DFT results

r2SCAN meta-GGA predicts that Cu2NiO3 in I4/mmm has a ρ of 6.80 g cm⁻³, an energy above the convex hull of competing phases of 131 meV/atom, a cohesive energy per atom of 4.27 eV/atom and a N(EF) of 0.36 per eV per atom.
r2SCAN meta-GGA predicts that CaScPd2 in Fm-3m has an orientationally averaged coefficient of linear thermal expansion αL at room temperature from fully quasiharmonic r²SCAN calculations of 19.8 10⁻⁶/K and a fraction of the positive contribution to thermal expansion canceled by modes with negative Grüneisen parameters at room temperature (r2SCAN) of 0.00 %.
HSE06 hybrid DFT predicts that CuAlTeS in I212121 has a calculated energy gap of 1.85 eV.
an optimally tuned hybrid (PBE-based, with a spin-orbit correction) gives TlCaAsO4·6H2O in Pmn21 a calculated Eg,dir − Eg,fund (OT hybrid functional) of 0.07 eV.
r2SCAN+rVV10 predicts that the (10-10) surface of Ba3Sr3As2N2 in P63/mmc (remark: perhaps lowered by a distortion) has a γ_surf of 0.69 J/m^2.
G₀W₀@r2SCAN predicts that 16H polytype of CdI2 in P63mc has an onset energy of fast electron-initiated impact ionization (G0W0) of 7.89 eV, a calculated G₀W₀ bandgap Eg entering the impact ionisation rates of 3.84 eV and a G_0W_0 lifetime τe at E − E_CBM = 15 eV of 0.77 fs. Experimentally, CdI2 (phase not stated) has a band gap of 3.1 eV (bulk).
an optimally tuned hybrid (PBE-based) predicts that CsSb5S8 in Cm has a tuned fraction of short-range exact exchange of 22.5 % and a ⟨r²⟩ − ⟨r⟩² of the Wannier function used for tuning of 2.20 Å².
HSE06 hybrid DFT predicts that CaAs2O6 in P-31m (temperature: 300) has a κL along c at room temperature (HSE06, phonon BTE) of 7.50 W m⁻¹ K⁻¹.
r2SCAN meta-GGA gives Hf3AlO in Cmcm a mean atomic volume of 16.5 Å^3/atom.
r2SCAN meta-GGA predicts that Fe3Co4Ga in P4/mmm has a mean atomic volume of 11.5 Å^3/atom.
HSE06+D3 gives Cd3Te2S in Cc a calculated energy gap of 1.64 eV.
r2SCAN+U+rVV10 gives Li2Co3O6 in Cc an elastic shear modulus of 63 GPa and an E of 163 GPa.
r2SCAN meta-GGA gives Sr2OsO3 in Immm a mean atomic volume of 15.2 Å^3/atom.
Boltzmann equation in r2SCAN+U predicts that BaCuO2 in Cmcm (remark: without scattering by spins) has a maximum-to-minimum directional phonon thermal conductivity ratio at room temperature from r²SCAN+U of 1.92, a lattice thermal conductivity κl along the lowest-conductivity direction, calculated with r²SCAN+U at room temperature of 4.12 W m⁻¹ K⁻¹ and a directionally averaged κL at room temperature (BTE, r2SCAN+U) of 5.62 W m⁻¹ K⁻¹.
r2SCAN+U gives Cu3(PO4)2 in P-1 a formation energy per atom of -1.77 eV/atom. Experimentally, it has a formation enthalpy of -2231.4 kJ/mol (298 K).
r2SCAN meta-GGA predicts that AuInO2 in P63/mmc has a bulk modulus K of 140 GPa.